{"compound": "trigonal Cu2IrHf3", "space_group": "P-3m1", "method": "r²SCAN", "11 component of the elastic stiffness tensor in Voigt notation [GPa]": 246, "12 component of the elastic stiffness tensor in Voigt notation [GPa]": 125, "13 component of the elastic stiffness tensor in Voigt notation [GPa]": 114, "33 component of the elastic stiffness tensor in Voigt notation [GPa]": 239, "44 component of the elastic stiffness tensor in Voigt notation [GPa]": 48.4, "14 component of the elastic stiffness tensor in Voigt notation [GPa]": 12.5}
{"compound": "orthorhombic IrTaS4", "space_group": "Pmn21", "method": "r²SCAN", "r2SCAN band gap without spin-orbit coupling [eV]": 0.52}